First-principles data

Crystal  Symmetry  Case  Theory  Calculated band gap [eV]
GeO4Sn  Cmmm  (001) biaxial strain, ε = -1.5%  GW (G₀W₀@HSE06)  3.9